Calculated properties

## CMo2 (P-3m1), -1.5% biaxial strain in the (10-10) plane
r2SCAN+rVV10 results
average volume per atom: 12.2 Å³/atom

## LaSc₂Cu (P4mm)
LDA results
average volume per atom: 22.1 Å³/atom